DFT results

At the HSE06 level, Be3HgS4 (P-43m) shows a computed bandgap of 3.32 eV. According to LDA, Sc₃As₂S (Immm) (at 5 GPa) has a computed bandgap of 0.00 eV. According to optB88-vdW, Y₂CuIr (P4/mmm) has a computed bandgap of 0.00 eV. According to HISS+SOC, ordered PbSnS₁.₅Se₀.₅ (R3̄m) (remark: doubtful: the gap is so narrow that the bands may be crossed or inverted) has a computed bandgap of 0.09 eV. At the HSE06 level, FeCuC₅N₆O (I4mm) (+2.4% biaxial strain in the (001) plane) shows a computed bandgap of 4.03 eV. According to mBJ, Ag₂CdSiSeTe₃ (Cm) (-2.4% biaxial strain in the (100) plane) has a computed bandgap of 1.08 eV. At the r2SCAN level, ZrTi2Ni3Si3 (P3m1) shows a computed bandgap of 0.87 eV. According to HSE06, Cs₂TlInBr₄ (P2/m) has a computed bandgap of 3.50 eV.